DFT results

[rev-vdW-DF2] surface step CHCHCHCHC* + O* → CCHCHCHC* + OH* on the (111) face of rhodium (remark: not checked against measurements): ΔrE for separately adsorbed species = 0.06 eV
[r2SCAN] InGaZnO4 (R3m) with Se on 6.25% of the O sites (3.1×10²¹ cm⁻³), crystal with Ga and Zn in separate layers, periodic array of neutral dopants, site beside 1 Ga and 3 Zn, at the undoped r2SCAN lattice, site symmetry 3m, no spin-orbit coupling (remark: not checked against measurements; another form is close in energy, and other methods may prefer it): number of delocalized host-band carriers per dopant atom = 0.00
[RPBE//r2SCAN+rVV10] clean Si(100) p(2×2) with asymmetric dimers, etch step CH3Cl(g) → CH3 (on 1 Si) + Cl (on 1 Si) (CH3Cl breaking its C-Cl bond), 1.18 nm² cell (remark: not checked against measurements; its electronic state is in doubt): E_rxn at the lowest-energy site found, separated reactants → product = -2.51 eV
[B3LYP-D4/C-PCM with no outer waters] aqueous [Cu(CH2N5)2(H2O)3] complex, square pyramidal, doublet, ligand bound by 2 ring N; ligand, in any protonation state: 5-aminotetrazolate: length of the bond between Cu and the ring N of the ligand = 1.959 Å, shortest copper–water bond length = 2.062 Å, maximum Cu–O(water) bond length = 2.281 Å
[optB86b-vdW] a bilayer of α-In2Se3 (fourfold side down) on α-In2Se3 (fourfold side up) in AcBbA BcCaB stacking, at -2% biaxial strain, sites lettered from the bottom, anions in capitals (remark: not checked against measurements; a layer's own planes slip at some shifts, so it may keep its form only by symmetry): calculated VBM–CBM gap = 0.50 eV
[rev-vdW-DF2] Co(CH2CHCH2)(CO)2 adsorbed on Co/Si-terminated CoSi(100) precovered with 3.8 CO per nm², 1.56 nm² cell (remark: an adsorbed state may be short-lived): maximum C–O bond distance in the adsorbate = 1.18 Å
[RPBE//rev-vdW-DF2] surface reaction Al(CH3CH(CH2)CH3)I2(ads) → Al(CH3CH(CH2)CH3)I(ads) + I(ads) on Al3Sc(111) with Al/Sc termination (remark: this method puts whole depositions too far uphill): ΔrE for separately adsorbed species = -0.24 eV
[harmonic transition-state theory on RPBE//rev-vdW-DF2] surface reaction CF3C(O)O_ads → CF3CO_ads + O_ads on single-crystal Ru(0001): log10 of the rate constant of the forward reaction in s⁻¹ at 200 °C = 1.3, log10 of the rate constant of the forward reaction in s⁻¹ at 300 °C = 3.3, log10 of the rate constant of the forward reaction in s⁻¹ at 400 °C = 4.7, log10 kb (s⁻¹ per site, unit coverages) at 300 °C = 3.6
[HISS] oxygen vacancy in amorphous InGaZnO4 (cooling rate 3 K/ps), 168-atom sample no. 5 (remark: a learned potential made the glass; not checked against measurements): Ec − E(+2/0), lowest-energy site for each charge state = 0.02 eV
[one-shot HSE06 on r2SCAN+rVV10 orbitals and geometries] free-standing θ-Al2O3(100) slab (C2/m) with 8 cation layers, indexed on a 11.8 × 2.9 × 5.6 Å cell, bare (remark: not checked against measurements; the k-mesh can miss a band edge): electron affinity (EA) based on the bulk conduction band edge, averaged over the top and bottom surfaces = 1.31 eV
[HSE06] monoclinic HfO2 (P21/c, no. 14), scandium dopant on a hafnium site complexed with hydrogen at an interstitial site (Sc_Hf–H_i), net spin 1 μB at charge +1 and 0 μB at charge 0 (remark: the host itself traps this carrier about as well): E(+/0) - E_VBM = 0.34 eV, E_CBM - E(+/0) = 5.38 eV
[harmonic transition-state theory on r2SCAN+rVV10//rev-vdW-DF2] the reaction SiH2OCH3* → CH3O* + SiH2* on Si-terminated TaSi2(10-12) (remark: the same calculation in rev-vdW-DF2 missed its lab check on barriers; the surface itself rearranges): log10 of the rate constant of the forward reaction in s⁻¹ at 200 °C = 11.1, log10 of the rate constant of the forward reaction in s⁻¹ at 300 °C = 11.4, log10 of the rate constant of the forward reaction in s⁻¹ at 400 °C = 11.7
[HISS] amorphous indium gallium zinc oxide (In:Ga:Zn = 3:1:1 in atomic ratio) with interstitial oxygen, at a site where it rests at charge 0 as a peroxide ion, with O bonded to In at 2.16 Å, In at 2.26 Å, In at 2.42 Å, and O bonded to In at 2.23 Å, In at 2.30 Å, In at 2.35 Å (remark: a learned potential made the glass; not checked against measurements, and a related check on crystals missed; one site in one model): E_CBM - E(0/2-) = 0.83 eV, E(0/2-) - E_VBM = 2.39 eV
[scalar-relativistic MP2] an isolated pair of neutral O and Mg atoms, lowest electronic state found, classical scattering by the repulsive part of the potential, by centre-of-mass energy (remark: not checked against measurements; less sure, as one determinant describes the pair poorly): transport cross section at 100 eV = 1.86 Å², transport cross section at 300 eV = 0.926 Å², transport cross section at 1000 eV = 0.402 Å², transport cross section at 3000 eV = 0.152 Å²
[ωB97X-D3(BJ)] gaseous PMe2(iPr)⁺, doublet, cation of: isopropyldimethylphosphine: zero-point energy EZP = 4.647 eV
[ωB97X-D3(BJ)] gaseous B(OiPr), name: isopropoxoboron: Hirshfeld partial charge on boron = -0.05 e, OiPr Hirshfeld charge = 0.05 e